Calculated properties

Calculations on monoclinic MnVO(PO4) (C2/c) with r2SCAN+U yield an E_hull (compound itself excluded from the hull) of 11 meV/atom. Calculations on tetragonal BaAu2O4 (I41/a) with PBE yield an E_hull (compound itself excluded from the hull) of -217 meV/atom. Calculations on monoclinic Li2CoFe3O6 (C2/m) with r2SCAN+U yield an E_hull (compound itself excluded from the hull) of 38 meV/atom. With r2SCAN, we obtain for cubic TiH (Fm-3m) an E_hull (compound itself excluded from the hull) of 59 meV/atom and a N(EF) of 0.78 per eV per atom. With r2SCAN, we obtain for rhombohedral Tl3Sb4O12 (R-3) an E_hull (compound itself excluded from the hull) of 23 meV/atom and a N(EF) of 0.20 per eV per atom. With r2SCAN+rVV10, we obtain for triclinic Ag3Au3Sb2S6 (P1) an E_hull (compound itself excluded from the hull) of 17 meV/atom. With optB86b-vdW, we obtain for orthorhombic AlCl2F (Immm) an E_hull (compound itself excluded from the hull) of 23 meV/atom. With r2SCAN+U, we obtain for NaMnVO4 (Cmcm) an E_hull (compound itself excluded from the hull) of -11 meV/atom.